transition-state theory on HSE06-D3(BJ)//r²SCAN+rVV10 run on Si(111), with one H on each top Si atom, etch step (*Si)GeBr3 + H2O(g) → *SiH + GeBr3(OH)(g) (H2O breaking the last Ge-Si back bond), 1.15 nm² cell (remark: r2SCAN+rVV10 missed its lab check on barriers) finished: log10 of the rate of crossing the barrier in s⁻¹ (from the gas at 1 Torr, per free site, 25 °C) = -35.4, log10 of the rate of crossing the barrier in s⁻¹ (from the gas at 1 Torr, per free site, 250 °C) = -19.1, log10 of the rate of crossing the barrier in s⁻¹ (from the gas at 1 Torr, per free site, 600 °C) = -10.3, log10 of the rate constant of crossing the barrier in s⁻¹ (from the adsorbed state, 25 °C) = -29.8, log10 of the rate constant of crossing the barrier in s⁻¹ (from the adsorbed state, 250 °C) = -12.3
transition-state theory on RPBE//r²SCAN+rVV10 run on Cl-covered Ge(001)-2×1, reaction SiH4(g) + Cl* → H* + SiH3Cl(g) (exchange with a surface group; the two bonds swap partners) at a surface Sn atom next to Ge, 2.56 nm² cell (remark: not checked against measurements) finished: log10 of the rate of crossing the barrier in s⁻¹ (from the gas at 1 Torr, per free site, 300 °C) = -11.7, log10 of the rate of crossing the barrier in s⁻¹ (from the gas at 1 Torr, per free site, 400 °C) = -9.5, log10 of the rate of crossing the barrier in s⁻¹ (from the gas at 1 Torr, per free site, 500 °C) = -7.9
transition-state theory on HSE06-D3(BJ)//r²SCAN+rVV10 run on hydroxylated (101) face of α-cristobalite (SiO2) bearing 4.9 Q³ silanols per nm², etch step (*O)3Si(OH) + HCOOH(g) → (*O)2Si(OCHO)(OH) + *OH (HCOOH breaking the Si-O back bond), cell area 1.63 nm² (remark: r2SCAN+rVV10 missed its lab check on barriers) finished: log10 of the rate of crossing the barrier in s⁻¹ (from the gas at 1 Torr, per free site, 250 °C) = -8.6, log10 of the rate of crossing the barrier in s⁻¹ (from the gas at 1 Torr, per free site, 600 °C) = -4.9, log10 of the rate constant of crossing the barrier in s⁻¹ (from the adsorbed state, 25 °C) = -16.3, log10 of the rate constant of crossing the barrier in s⁻¹ (from the adsorbed state, 250 °C) = -4.2, log10 of the rate constant of crossing the barrier in s⁻¹ (from the adsorbed state, 600 °C) = 2.3
transition-state theory on r²SCAN+rVV10 run on clean GaAs(001)-(2×4)β2, reaction H2S(g) → SH* + H* (dissociative adsorption) at the two atoms of one dimer (bare As and bare As), dimer of the uppermost layer, lateral cell area of 2.55 nm² (remark: this method missed its lab check on barriers; the saddle may be that of another motion) finished: log10 of the rate of crossing the barrier in s⁻¹ (from the gas at 1 Torr, per free site, 400 °C) = -2.5, log10 of the rate of crossing the barrier in s⁻¹ (from the gas at 1 Torr, per free site, 550 °C) = -1.6, log10 of the rate of crossing the barrier in s⁻¹ (from the gas at 1 Torr, per free site, 700 °C) = -1.0, log10 of the rate constant of crossing the barrier in s⁻¹ (from an intermediate, 400 °C) = 0.3, log10 of the rate constant of crossing the barrier in s⁻¹ (from an intermediate, 550 °C) = 2.5, log10 of the rate constant of crossing the barrier in s⁻¹ (from an intermediate, 700 °C) = 4.0
transition-state theory on HSE06-D3(BJ)//r²SCAN+rVV10 run on β-Si3N4(0001) with 6.0 NH2 and 6.0 NH per nm², etch step (*N)2(*NH)SiF + HF(g) → (*N)(*NH)SiF2 + *NH (HF breaking the Si-N back bond (to *N), with a neighbouring group of the surface as the proton's relay), 1.50 nm² cell (remark: r2SCAN+rVV10 missed its lab check on barriers) finished: log10 of the rate of crossing the barrier in s⁻¹ (from the gas at 1 Torr, per free site, 250 °C) = -12.9, log10 of the rate of crossing the barrier in s⁻¹ (from the gas at 1 Torr, per free site, 600 °C) = -6.8, log10 of the rate constant of crossing the barrier in s⁻¹ (from the adsorbed state, 25 °C) = -26.1, log10 of the rate constant of crossing the barrier in s⁻¹ (from the adsorbed state, 250 °C) = -9.5, log10 of the rate constant of crossing the barrier in s⁻¹ (from the adsorbed state, 600 °C) = -0.7
transition-state theory on rev-vdW-DF2//r²SCAN+rVV10 run on H-terminated Si(001)-(2×1) except at the reaction site, reaction SbH3(g) → SbH2* + H* (dissociative adsorption) at the two atoms of one dimer (bare Ge and bare Ge), 2.36 nm² supercell (remark: r2SCAN+rVV10 missed its lab check on barriers) finished: log10 of the rate of crossing the barrier in s⁻¹ (from the gas at 1 Torr, per free site, 400 °C) = 3.0, log10 of the rate of crossing the barrier in s⁻¹ (from the gas at 1 Torr, per free site, 600 °C) = 2.8, log10 of the rate of crossing the barrier in s⁻¹ (from the gas at 1 Torr, per free site, 800 °C) = 2.7, log10 of the rate of crossing the barrier in s⁻¹ (from the gas at 1 Torr, per free site, 1000 °C) = 2.7, log10 of the rate constant of crossing the barrier in s⁻¹ (from the adsorbed state, 400 °C) = 8.9, log10 of the rate constant of crossing the barrier in s⁻¹ (from the adsorbed state, 600 °C) = 9.6
transition-state theory on rev-vdW-DF2//r²SCAN+rVV10 run on hydroxylated In2O3 (bixbyite) (111), 3.4 bridging OH/nm^2, reaction O-GaMe2* + H2O → O-GaMe(OH)* + CH4 (co-reactant's ligand exchange; following O-H* + GaMe3 → O-GaMe2* + CH4; the grafted Ga is bonded to one O and one OH of the surface), 1.78 nm² supercell (remark: r2SCAN+rVV10 missed its lab check on barriers; the barrier may be largely the molecule's release from another site) finished: log10 of the rate of crossing the barrier in s⁻¹ (from the gas at 1 Torr, per free site, 200 °C) = -1.1, log10 of the rate of crossing the barrier in s⁻¹ (from the gas at 1 Torr, per free site, 300 °C) = -0.5, log10 of the rate of crossing the barrier in s⁻¹ (from the gas at 1 Torr, per free site, 400 °C) = 0.0, log10 of the rate constant of crossing the barrier in s⁻¹ (from the adsorbed state, 100 °C) = -2.4, log10 of the rate constant of crossing the barrier in s⁻¹ (from the adsorbed state, 200 °C) = 1.0, log10 of the rate constant of crossing the barrier in s⁻¹ (from the adsorbed state, 300 °C) = 3.3
transition-state theory on RPBE//r²SCAN+rVV10 run on otherwise H-covered GaN(0001) surface at +1.5% biaxial in-plane strain, reaction NH3(g) + CH3* → NH2* + CH4(g) (exchange with a surface group; the molecule's H atom bonds to the surface group's C atom, and the rest of the molecule stays on the surface) at a surface Ga atom, 0.75 ML H coverage, H on an adjacent Ga, 1.08 nm² surface cell (remark: not checked against measurements) finished: log10 of the rate of crossing the barrier in s⁻¹ (from the gas at 1 Torr, per free site, 700 °C) = 0.1, log10 of the rate of crossing the barrier in s⁻¹ (from the gas at 1 Torr, per free site, 900 °C) = 0.4, log10 of the rate of crossing the barrier in s⁻¹ (from the gas at 1 Torr, per free site, 1100 °C) = 0.7, log10 of the rate constant of crossing the barrier in s⁻¹ (from the adsorbed state, 700 °C) = 6.0, log10 of the rate constant of crossing the barrier in s⁻¹ (from the adsorbed state, 900 °C) = 7.2, log10 of the rate constant of crossing the barrier in s⁻¹ (from the adsorbed state, 1100 °C) = 8.1
transition-state theory on HSE06-D3(BJ)//r²SCAN+rVV10 with a ωB97M-V cluster correction run on H-terminated Ge(110) (one H per surface Ge atom), etch step (*Ge)(*GeH)2GeH + HF(g) → (*GeH)2GeHF + *GeH (HF breaking the Ge-Ge back bond), cell area 1.36 nm² (remark: r2SCAN+rVV10 missed its lab check on barriers) finished: log10 of the rate of crossing the barrier in s⁻¹ (from the gas at 1 Torr, per free site, 25 °C) = -27.5, log10 of the rate of crossing the barrier in s⁻¹ (from the gas at 1 Torr, per free site, 250 °C) = -14.3, log10 of the rate of crossing the barrier in s⁻¹ (from the gas at 1 Torr, per free site, 600 °C) = -7.2
transition-state theory on RPBE//r²SCAN+rVV10 run on 2×1-reconstructed clean Si(001), reaction GeH4(g) → GeH3* + H* (dissociative adsorption; GeH3 goes to the P atom and H to the Si atom) at the two atoms of one dimer (bare Si and bare P), 2.36 nm² supercell (remark: r2SCAN+rVV10 missed its lab check on barriers) finished: log10 of the rate of crossing the barrier in s⁻¹ (from the gas at 1 Torr, per free site, 400 °C) = -1.5, log10 of the rate of crossing the barrier in s⁻¹ (from the gas at 1 Torr, per free site, 600 °C) = -0.4, log10 of the rate of crossing the barrier in s⁻¹ (from the gas at 1 Torr, per free site, 800 °C) = 0.3, log10 of the rate of crossing the barrier in s⁻¹ (from the gas at 1 Torr, per free site, 1000 °C) = 0.8
transition-state theory on HSE06-D3(BJ)//r²SCAN+rVV10 run on InP(001) 2×2 surface under H coverage, reaction SiH4(g) + H* → SiH3* + H2(g) (exchange with a surface group; the molecule's H atom bonds to the surface group's H atom, and the rest of the molecule stays on the surface) at a surface P atom, one H adsorbed on each dimer, 1.39 nm² slab cell (remark: not checked against measurements) finished: log10 of the rate of crossing the barrier in s⁻¹ (from the gas at 1 Torr, per free site, 400 °C) = -6.0, log10 of the rate of crossing the barrier in s⁻¹ (from the gas at 1 Torr, per free site, 550 °C) = -4.4, log10 of the rate of crossing the barrier in s⁻¹ (from the gas at 1 Torr, per free site, 700 °C) = -3.2, log10 of the rate constant of crossing the barrier in s⁻¹ (from the adsorbed state, 400 °C) = 0.1, log10 of the rate constant of crossing the barrier in s⁻¹ (from the adsorbed state, 550 °C) = 2.1, log10 of the rate constant of crossing the barrier in s⁻¹ (from the adsorbed state, 700 °C) = 3.6
transition-state theory on HSE06-D3(BJ)//r²SCAN+rVV10 run on otherwise H-terminated 4H-SiC(11-20), reaction PH3(g) → PH2* + H* (dissociative adsorption; PH2 goes to the Si atom and H to the C atom) at two bonded surface atoms (bare Si and bare C), 1.07 nm² supercell (remark: r2SCAN+rVV10 missed its lab check on barriers) finished: log10 of the rate of crossing the barrier in s⁻¹ (from the gas at 1 Torr, per free site, 1100 °C) = 4.4, log10 of the rate of crossing the barrier in s⁻¹ (from the gas at 1 Torr, per free site, 1350 °C) = 4.3, log10 of the rate of crossing the barrier in s⁻¹ (from the gas at 1 Torr, per free site, 1600 °C) = 4.2, log10 of the rate constant of crossing the barrier in s⁻¹ (from the adsorbed state, 1100 °C) = 11.3, log10 of the rate constant of crossing the barrier in s⁻¹ (from the adsorbed state, 1350 °C) = 11.6, log10 of the rate constant of crossing the barrier in s⁻¹ (from the adsorbed state, 1600 °C) = 11.8
transition-state theory on RPBE//r²SCAN+rVV10 run on Cu (111) surface, no adsorbates, etch step SF6(g) → F (on 2 Cu) + F (on 3 Cu) + SF4 (on 1 Cu), where the SF4 is held only through its F, with no bond from its S to the surface (SF6 breaking its S-F bond), 0.88 nm² supercell (remark: not checked against measurements; a structure isn't fully relaxed) finished: log10 of the rate of crossing the barrier in s⁻¹ (from the gas at 1 Torr, per free site, 25 °C) = -7.9, log10 of the rate of crossing the barrier in s⁻¹ (from the gas at 1 Torr, per free site, 250 °C) = -2.6, log10 of the rate of crossing the barrier in s⁻¹ (from the gas at 1 Torr, per free site, 600 °C) = 0.5
transition-state theory on rev-vdW-DF2//r²SCAN+rVV10 run on five-coordinate site of α-AlF3(01-12), ligand transfer F* + SiCl4 → Cl* + SiFCl3, which hands Cl to a top Al atom (originally bonded to 5 F), 1.92 nm² supercell (remark: r2SCAN+rVV10 missed its lab check on barriers; the products lie above the transition state; this method's largest rise lies between other states) finished: log10 of the rate of crossing the barrier in s⁻¹ (from the gas at 1 Torr, per free site, 150 °C) = 2.2, log10 of the rate of crossing the barrier in s⁻¹ (from the gas at 1 Torr, per free site, 250 °C) = 1.8, log10 of the rate of crossing the barrier in s⁻¹ (from the gas at 1 Torr, per free site, 350 °C) = 1.6, log10 of the rate constant of crossing the barrier in s⁻¹ (from the adsorbed state, 150 °C) = 8.3, log10 of the rate constant of crossing the barrier in s⁻¹ (from the adsorbed state, 250 °C) = 9.0, log10 of the rate constant of crossing the barrier in s⁻¹ (from the adsorbed state, 350 °C) = 9.4
transition-state theory on r²SCAN+rVV10 run on fluorinated m-ZrO2(-111), F areal density 18.0 × 10¹⁴ cm⁻², ligand transfer F* + Si(CH3)4 → CH3* + SiF(CH3)3, which hands CH3 to a top Zr atom (originally bonded to 5 F and 3 O), 1.33 nm² supercell (remark: this method missed its lab check on barriers; a higher saddle may lie on the way; a lower path may exist; other bonds change too; the products lie above the transition state; the starting site has a lower form; the surface is metastable, as it has a lower form) finished: log10 of the rate of crossing the barrier in s⁻¹ (from the gas at 1 Torr, per free site, 150 °C) = -14.6, log10 of the rate of crossing the barrier in s⁻¹ (from the gas at 1 Torr, per free site, 250 °C) = -11.7, log10 of the rate of crossing the barrier in s⁻¹ (from the gas at 1 Torr, per free site, 350 °C) = -9.7, log10 of the rate constant of crossing the barrier in s⁻¹ (from the adsorbed state, 150 °C) = -8.1, log10 of the rate constant of crossing the barrier in s⁻¹ (from the adsorbed state, 250 °C) = -4.5, log10 of the rate constant of crossing the barrier in s⁻¹ (from the adsorbed state, 350 °C) = -2.1
transition-state theory on RPBE//r²SCAN+rVV10 run on pristine wurtzite ZnO(10-10), etch step CH3Cl(g) → CH3 (on 1 O) + Cl (on 2 Zn) (CH3Cl breaking its C-Cl bond), cell area 1.34 nm² (remark: not checked against measurements) finished: log10 of the rate of crossing the barrier in s⁻¹ (from the gas at 1 Torr, per free site, 25 °C) = -18.5, log10 of the rate of crossing the barrier in s⁻¹ (from the gas at 1 Torr, per free site, 250 °C) = -9.6, log10 of the rate of crossing the barrier in s⁻¹ (from the gas at 1 Torr, per free site, 600 °C) = -4.7, log10 of the rate constant of crossing the barrier in s⁻¹ (from the adsorbed state, 25 °C) = -9.4